Simulation summary

Compound & Symmetry & Method & Result \\
\hline
Bi$_{2}$MgTiO$_{6}$ & No. 8 & DFT-HSE06 & calculated minimum direct energy gap 3.71 eV \\
Cu$_{2}$Mg$_{2}$Se$_{2}$S & No. 166 & HSEsol & calculated minimum direct energy gap 1.99 eV; crystal density 4.99 g/cm3; formation energy with respect to competing phases 19 meV per atom \\
Cs$_{2}$RbI$_{3}$ & No. 139 & DFT-HSE06 & calculated minimum direct energy gap 4.83 eV \\
RbNa$_{2}$Bi & No. 225 & DFT-HSE06 & calculated minimum direct energy gap 0.43 eV \\